DFT results

* zincblende Si0.5Ge0.5, Cu_i, an ordered alloy, charge 0, spin 1/2, about Td symmetry, nucleus: Si with 4 Ge at 2.40 Å, 4.61 Å from the atom with the most spin, mean of 12 alike: HSE06 (remark: probably depends on the cell's size; the isotropic part lacks core polarization) isotropic ²⁹Si hyperfine coupling a -2.93 MHz, axial ²⁹Si hyperfine coupling b (A∥ = a + 2b) -1.06 MHz
* 4H-silicon carbide, O_i–B_C complex, 4H polytype, charge 0, spin 1/2, on the hexagonal site of C, about Cs symmetry, nucleus: Si with 1 O at 1.63 Å and 3 C at 1.85 Å, 2.68 Å from the atom with the most spin: HSE06 (remark: this charge is never the stable one; the isotropic part lacks core polarization) isotropic ²⁹Si hyperfine coupling a -58.5 MHz, axial ²⁹Si hyperfine coupling b (A∥ = a + 2b) -5.09 MHz
* diamond cubic Si in Fd-3m, As on Si's site next to Pt on Si's site, charge 0, spin 1/2, about Cs symmetry, nucleus: Si with 4 Si at 2.35 to 2.36 Å, 3.85 Å from the atom with the most spin, mean of 2 alike: DD-PBE0 on HSE06 geometries (remark: the isotropic part lacks core polarization) isotropic ²⁹Si hyperfine coupling a -28.6 MHz, axial ²⁹Si hyperfine coupling b (A∥ = a + 2b) -3.63 MHz
* α-quartz silica in P3_221, O_i–C_Si complex, charge +1, spin 1/2, about C1 symmetry, nucleus: Si with 4 O at 1.61 to 1.62 Å, 3.75 Å from the atom with the most spin: PBEsol on HSE06 geometries (remark: the isotropic part lacks core polarization) isotropic ²⁹Si hyperfine coupling a -0.70 MHz, axial ²⁹Si hyperfine coupling b (A∥ = a + 2b) -0.29 MHz
* β-Si3N4 in P63/m, Si on N's site next to interstitial O, charge 0, spin 1/2, on the N site with 3 Si at a mean 1.74 Å, about C1 symmetry, nucleus: Si with 4 N at 1.72 to 1.82 Å, 3.0 Å from the atom with the most spin: HSE06 (remark: this charge is never the stable one; the isotropic part lacks core polarization) isotropic ²⁹Si hyperfine coupling a -19.3 MHz, axial ²⁹Si hyperfine coupling b (A∥ = a + 2b) -0.66 MHz